1. Co(acac)3 adsorbed on Si-terminated CoSi2(111) precovered with 5.4 Cl per nm², 1.49 nm² cell, acac: acetylacetonate: rev-vdW-DF2 (remark: this method missed its lab check on clean surfaces) E_ads (negative if bound) -1.06 eV, E_ads − E_ads(clean surface), positive if weaker -0.13 eV
2. reaction chd* → cyclo[CH2CHCHCHCHCH]* + H* on Ru(0001) precovered with 1.3 dmpd per nm², 1.59 nm² cell, chd: 1,3-cyclohexadiene, dmpd: 2,4-dimethylpentadienyl: rev-vdW-DF2 (remark: this method missed its lab check on clean surfaces' barriers) energy barrier for the surface reaction from the adsorbed initial state 0.15 eV
3. orthorhombic IrSi in Pnma, #62, vacancy-assisted bismuth migration, Si sublattice, paired with V_Si, lattice parameters b < a < c: r2SCAN (remark: not checked against measurements; an upper bound; activation energies built on it missed their lab check) migration energy along [010] 1.58 eV, upper bound on the barrier to 3D long-range migration, Em 3.46 eV, highest saddle-point energy for solute jumps, relative to the most stable solute–vacancy pair 1.15 eV
4. Be at an Ru site in a-Ru50Zr50, site average: PBEsol on r2SCAN geometries (remark: the same calculation in r2SCAN missed its lab check; a learned potential made the glass; sites were chosen for an easy hop of the host's atom) ΔQ relative to Ru self-diffusion (ΔEm − Eb, vacancy mechanism, Eb > 0 for attraction) 0.48 eV
5. AlF3, recoiling F atom, α-AlF3 structure, bonded to 2 Al, 176-atom cell at 0 K, kicked about 3° off [0001], 54° from pointing at a bonded neighbour, on a line that passes 0.8 Å from the F atom 4.1 Å ahead: r2SCAN molecular dynamics (remark: not checked against measurements; from the kinematics of one head-on collision with a free atom) E_min of Xe ions to transfer Ed (any surviving defect) 34.0 eV, E_min of electrons to transfer Ed (any surviving defect) 117 keV
6. monoclinic O2Zr, carbon at the oxygen position neighboring silicon at the zirconium position (C_O–Si_Zr), charge +1, spin 1/2, on the O site with 4 Zr at a mean 2.21 Å, about C1 symmetry, nucleus: O with 1 Si at 1.65 Å and 2 Zr at 2.13 to 2.20 Å, 2.68 Å from the atom with the most spin: DD-PBE0 on HSE06 geometries (remark: this charge is never the stable one) a_iso(¹⁷O) -4.15 MHz, anisotropic ¹⁷O hyperfine coupling constant b (A∥ = a + 2b) -1.57 MHz, ¹⁷O nuclear quadrupole coupling e²Qq/h -3.00 MHz, Voronoi spin population of the atom 0.010 electrons
7. monoclinic B4C in Cm, #8, interstitial silver (Ag_i): HSE06 dNN(Ag–B) at q = +1 2.00 angstrom, dNN(Ag–B) at q = -1 2.02 angstrom
8. a Si dangling bond (backed by three N) near the interface of Si3N4 on the polar faces of Al0.25Ga0.75N, 1.0 Å into the amorphous Si3N4 from interface 2, the N face, (000-1), of Al0.25Ga0.75N against Si3N4, total charge 0, reaction: Si-H + H2O → Si-OH + H2: HISS (remark: one path at one site in one model; not checked against measurements) energy of the reaction's starting structure, taking the isolated uncharged passivated site plus H2O in vacuum as zero -0.04 eV, E(TS) w.r.t. isolated passivated site (q = 0) + gas-phase H2O 1.92 eV, final-state energy relative to the isolated neutral passivated site and gas-phase H2O 0.29 eV
9. amorphous Al2O3 on amorphous InGaZnO4, In atom (bonded to 5 O at 2.06 to 2.22 Å; 3.3 Å from the defect's centre; 1.3 Å into the amorphous InGaZnO4 from the interface) at an O vacancy with added S (charge +2; 0.7 Å into the amorphous InGaZnO4 from the interface) in a stack: HSE06 ΔSCF (remark: atoms' shifts narrowly missed their lab check; one small model of the interface; includes a wider rearrangement of the stack; atoms move off their sites) In 3d binding energy shift relative to the average inside the defect-free amorphous InGaZnO4 0.83 eV
10. tetragonal N3Ta4 in I4/mmm, #139, iron at the nitrogen position (Fe_N), NaCl-type lattice with ordered vacancies, most favourable of the nonequivalent sites: RPBE on r2SCAN geometries (remark: not checked against measurements) solution energy of Fe relative to bulk Fe and N2 4.92 eV
11. Ge3≡Ge• dangling bond near the GeO2/Ge(001) interface, 1.5 Å into the Ge from interface 2, total charge 0, reaction: Ge-H + H′2 → Ge-H′ + HH′: HISS (remark: one path at one site in one model; not checked against measurements) energy of the reaction's starting structure, taking the isolated uncharged passivated site plus H2 in vacuum as zero 0.25 eV, final-state energy relative to the isolated neutral passivated site and gas-phase H2 0.25 eV
12. clean Ge(111)-(2×2) with adatoms, reaction Ga(CH3)3(g) → Ga(CH3)2* + CH3* (dissociative adsorption; Ga(CH3)2 goes to the Ge rest atom and CH3 to the Ge adatom) at an adatom and the nearest rest atom (bare Ge and bare Ge), 1.66 nm² supercell: HSE06-D3(BJ)//r2SCAN+rVV10 (remark: not checked against measurements) ΔE_ads before reaction (negative if bound) -0.95 eV, product energy referenced to the separated reactants -1.67 eV
13. OZn, cerium at the zinc position (Ce_Zn), defects of charge +2 at 1 × 10²⁰ cm⁻³, no scattering by free electrons or holes: PBEsol (partly with r2SCAN force constants) + T-matrix and Boltzmann transport (remark: the same calculation in r2SCAN missed its lab check on dopants that give free carriers; the defect's scattering is probably a little low; the longest shear waves are probably too slow) mean phonon relaxation rate due to defect scattering at 0.5 THz 0.67 ns⁻¹, mean phonon relaxation rate due to defect scattering at 1 THz 16 ns⁻¹
14. reaction Pt(CH3)3(Cp)* → Pt(CH2)(CH3)2(Cp)* + H* on Si-terminated PtSi(011) (axes b < a < c) precovered with 3.8 N(CH3)2 per nm², supercell area of 1.58 nm²: rev-vdW-DF2 C-H bond length in the transition state (breaking bond) 1.95 angstrom, TS imaginary mode frequency with a frozen slab (absolute value) 239 cm^-1, transition-state net Bader charge of the adsorbate -0.39 e, ZPE correction to Ea,fwd -0.18 eV
15. α-Ga2O3 (R-3c) with W on 6.25% of the Ga sites (2.6×10²¹ cm⁻³), periodic array of neutral dopants, at the undoped r2SCAN lattice, no spin-orbit coupling: LAK on r2SCAN geometries (remark: not checked against measurements; other states lie between the host-like edges) calculated change in Eg with doping (host-like valence edge to host-like conduction edge) 0.257 eV
16. clean a-Al2O3 slab, O atom (in CH3O; bonded to C, and to Al of the surface; accepting an H bond from O) of reacted MeOH (split into CH3O (on Al) and H (on O)), areal coverage of 0.90 per square nanometer: r2SCAN ΔSCF on r2SCAN+rVV10 geometries (remark: not checked against measurements; one small patch, and a learned potential made the glass; other products may be lower) O 1s core-level shift relative to O bonded to H and C in gas-phase methanol -1.82 eV, initial-state part of the O 1s shift (relative to O bonded to H and C in gaseous MeOH) 0.05 eV, final-state (screening) part of the O 1s shift (relative to O bonded to H and C in gaseous MeOH) -1.87 eV
17. amorphous InGaZnO_x (In/Ga/Zn molar ratio 3/1/1), In atom (bonded to 5 O; 3.53 Å from the defect) at an O vacancy (charge +2; the missing O was bonded to 3 In and 1 Zn; nearest metals In at 2.5 Å, In at 2.6 Å, Zn at 2.7 Å, In at 2.9 Å and In at 3.4 Å): LAK on r2SCAN geometries (remark: such values missed their lab check, which had only other elements; a learned potential made the glass) ¹¹⁵In NMR quadrupolar coupling parameter C_Q 113 MHz
18. c-BN, iron at the boron position (Fe_B), charge -1, spin 2, about D2d symmetry, nucleus: B with 4 N at 1.51 to 1.59 Å, 2.59 Å from the atom with the most spin, mean of 4 alike: PBEsol on HSE06 geometries (remark: not a gapped ground state in this method) isotropic hyperfine parameter a for ¹¹B 2.02 MHz, A_dip(¹¹B) (A∥ = A_iso + 2A_dip) 1.21 MHz, CQ(¹¹B) -0.52 MHz, Voronoi spin population of the atom 0.019 electrons
19. amorphous GeS2 with one added Mo atom, q = +1, average of the lowest-energy sites of the cells: r2SCAN (remark: this method missed its lab check; a learned potential made the glass; the guest binds to a flaw of the glass in some cells) nearest-neighbour distance from Mo 2.38 angstrom
20. 3R-MoS2 in R3m, Pb on Mo's site: HSE06 dNN(Pb–S) at q = 0 2.59 angstrom, displacement of Pb from the lattice site in charge state 0 0.05 angstrom, dNN(Pb–S) at q = -1 2.59 angstrom, displacement of Pb from the lattice site in charge state -1 0.05 angstrom, dNN(Pb–S) at q = -2 2.59 angstrom, displacement of Pb from the lattice site in charge state -2 0.02 angstrom
21. interstitial O in amorphous In-Zn oxide (In:Zn = 1:1), charge 0, as a peroxide ion, with O bonded to Zn at 1.96 Å, Zn at 2.09 Å, and O bonded to Zn at 2.06 Å, In at 2.13 Å: r2SCAN (remark: a learned potential made the glass) r(O–O) 1.499 angstrom, highest harmonic wavenumber of the defect with the host atoms frozen 854 cm^-1, mean atoms-in-molecules (AIM) charge of that oxygen -0.71 e
22. AlSb (F-43m) at a substitutional Be doping level of 2.7×10²⁰ cm⁻³ (Al-site dopant fraction x = 1.56%), periodic impurity array (q = 0), undoped r2SCAN+rVV10 latt. params., w/o SOC: TASK on r2SCAN geometries (remark: the same calculation in HSE06 missed its lab check) optical effective mass m*_opt (undoped host, rigid bands, same hole concentration) 0.394 m₀, ħω_p (unscreened, undoped host in the RBA, equal hole density) 0.967 eV
23. aqueous cleavage of the Si-O bond of Si(OH)2-O in the ring Si(OH)2O(SiH2O)4 (a cluster model of SiO2) by H3PO4 with H3O⁺, extra explicit H2O: 3, etchant: 1 mol/L, preassociated, mechanism: associative: ωB97M-V/SMD//B3LYP-D4 (remark: this method missed its lab check; the change with temperature is unreliable) effective activation Gibbs energy at 80 °C (maximum rise above the lowest preceding minimum, reactants included) 77.9 kJ mol⁻¹, base-10 logarithm of the per-bond Eyring rate in s⁻¹ at 80 °C and a pre-associated etchant concentration of 1 mol L⁻¹ 1.3, effective activation Gibbs energy at 160 °C (maximum rise above the lowest preceding minimum, reactants included) 96.8 kJ mol⁻¹, base-10 logarithm of the per-bond Eyring rate in s⁻¹ at 160 °C and a pre-associated etchant concentration of 1 mol L⁻¹ 1.3
24. amorphous ternary oxide containing indium and zinc in a mole ratio of 1 to 5, O atom (of a hydroxyl; neighbours Zn at 2.06 Å (which has 4 O), Zn at 2.14 Å (5 O), Zn at 2.15 Å (4 O); H at 0.976 Å; 0.98 Å from the defect) at interstitial H (charge -1; as a hydroxyl; nearest metals Zn at 2.4 Å, Zn at 2.5 Å, Zn at 2.7 Å, Zn at 2.8 Å and In at 2.8 Å): r2SCAN (remark: not checked against measurements; a learned potential made the glass; it may ionize in a larger cell; metals trap two of the electrons, and in HSE06 such forms are almost never as stable as charge +1; includes a lasting rearrangement of the glass; without the cell's charged background, about 0.2 eV higher per unit of positive charge; with the core hole its sign may differ) initial-state contribution to the O 1s binding energy shift from the average over O atoms in the defect-free film 0.84 eV, O 1s BE shift (initial state only, same atom, defective minus pristine) 0.84 eV